Computed values

Task: estimate the PET-OMat-S (machine-learned potential) result for TaVSi₂As₂ in P4mm, no. 99.
Answer: incompressibility 152 GPa

Q: What does PBEsol give for Ni₂CuAl in P4/mmm, no. 123?
A: The lowest zone-center optical phonon frequency (negative if imaginary) is 185.4 cm-1, the e-ph resistivity at 300 K (I ∥ ab) is 10.83 μΩ-cm, the c-axis resistivity due to electron-phonon scattering at 300 K is 6.316 μΩ-cm, the electron-phonon interaction constant lambda is 0.110 and the electronic mean free path at T = 300 K is 21.73 nm.

Q: What does B3LYP give for AgInGa₄S₄Se₄ in P4̄2m, no. 111?
A: The theoretical energy gap is 1.60 eV.

Task: estimate the HISS+SOC result for Al₄PAs₂Sb in I4̄2m, no. 121.
Answer: theoretical energy gap 1.99 eV